Calculated properties

At the transition-state theory on r2SCAN+rVV10 level, the reaction [C3H4F3S]* + HfCl4 → Cl* + [C3H4F3S]HfCl3 at a full inhibitor layer of CF3C2H4SH (bound by CF3C2H4SH + OH* → C3H4SF3* + H2O; 3.3 per nm²), less one molecule per cell, on amorphous HfO2 with 6.7 OH per nm² (1.19 nm² cell, gas at 10 Pa) (remark: not checked against measurements; from a constrained structure, not a true saddle; in the adsorbed product the ligand only bridges to the surface; one patch of a glass that a learned potential made; the constraint may raise the top; the products lie above the transition state; with estimated vibrations) shows a log10 of the net rate per site in s⁻¹, ignoring competing reactions (150 °C) of -7.2, a log10 of the net rate per site in s⁻¹, ignoring competing reactions (250 °C) of -2.9 and a log10 of the net rate per site in s⁻¹, ignoring competing reactions (350 °C) of -0.8. At the transition-state theory on rev-vdW-DF2//r2SCAN+rVV10 level, the reaction Hf(NEtMe)4 → C12H31HfN4* + H* (by C-H scission; Hf(NEtMe)4 = tetrakis(ethylmethylamido)hafnium) at a full inhibitor layer of aniline (bound by aniline → C6H6N* + ½ H2; 2.7 per nm²), less one molecule per cell, on bare W(110) slab (1.48 nm² cell, gas at 10 Pa) (remark: not checked against measurements; an unconfirmed saddle; assumes that the H is carried off; with estimated vibrations) shows a log10 of the net rate per site in s⁻¹, ignoring competing reactions (150 °C) of 0.2, a log10 of the net rate per site in s⁻¹, ignoring competing reactions (250 °C) of -1.2 and a log10 of the net rate per site in s⁻¹, ignoring competing reactions (350 °C) of -2.2. At the transition-state theory on rev-vdW-DF2//r2SCAN+rVV10 level, the reaction Hf(NMe2)4 → C8H23HfN4* + H* (by C-H scission; Hf(NMe2)4 = tetrakis(dimethylamido)hafnium) at a full inhibitor layer of butyltrihydroxysilane (bound by Si(nBu)(OH)3 → SiC4H11O3* + ½ H2; 5.4 per nm²), less one molecule per cell, on bare Cu(111) slab (1.48 nm² cell, gas at 10 Pa) (remark: not checked against measurements; from a constrained structure, not a true saddle; the final products' energy is unknown; the inhibitors move aside, over an unknown barrier; the reference layer relaxed to a lower form; with estimated vibrations) shows a log10 of the net rate per site in s⁻¹, ignoring competing reactions (150 °C) of -41.8, a log10 of the net rate per site in s⁻¹, ignoring competing reactions (250 °C) of -34.8 and a log10 of the net rate per site in s⁻¹, ignoring competing reactions (350 °C) of -30.1. According to transition-state theory on rev-vdW-DF2//r2SCAN+rVV10, the reaction [C4H7O]* + MoO2Cl2 → Cl* + [C4H7O]MoO2Cl* at a full inhibitor layer of butanal (bound by butanal → C4H7O* + ½ H2; 3.8 per nm²) on bare Ru(0001) slab (1.57 nm² cell, gas at 10 Pa) (remark: not checked against measurements; from a constrained structure, not a true saddle; the product can fall back, so it assumes a further step that takes 1 s; with estimated vibrations) has a log10 of the net rate per site in s⁻¹, ignoring competing reactions (250 °C) of 1.1, a log10 of the net rate per site in s⁻¹, ignoring competing reactions (400 °C) of -2.1 and a log10 of the net rate per site in s⁻¹, ignoring competing reactions (550 °C) of -4.2.